Calculated properties

Ru(0001) (clean surface), reaction HfCp2Me2 → C12H15Hf* + H* (by C-H scission; HfCp2Me2 = bis(cyclopentadienyl)dimethylhafnium) at a full inhibitor layer of pyridine (bound by pyridine → pyridine*; 2.5 per nm²), surface cell area 1.57 nm²; rev-vdW-DF2//r2SCAN+rVV10 (remark: not checked against measurements; the inhibitors move aside, over an unknown barrier); saddle-point energy relative to the isolated reactants 1.11 eV; transition-state energy relative to the adsorbed state 1.78 eV; TS energy on the inhibited surface relative to that on the uninhibited surface, each at its best site 2.14 eV; adsorbed-product state energy with respect to the isolated reactants -0.03 eV
Cu native-oxide surrogate, Cu$_2$O(100) with 5.6 bridging OH per square nanometer, reaction O-H* + Ru(PhEt)(Et-chd) → O-Ru(PhEt)(Et-chd·H)* (Ru(PhEt)(Et-chd) = (1-ethyl-1,4-cyclohexadiene)(ethylbenzene)ruthenium), surface cell area 1.43 nm²; r2SCAN+rVV10 (remark: this method missed its lab check on barriers; a lower path may exist); saddle-point energy relative to the isolated reactants 0.44 eV